DFT results

Compound, Symmetry, Functional, Volume [Å³/atom]
C2TiW, R3m, r²SCAN, 10.2
O2ScTl, R-3m, r²SCAN+rVV10, 14.4
AgRhS2, R3m, r²SCAN+rVV10, 17.9
B8FMg2Sc6, P3m1, r²SCAN, 13.0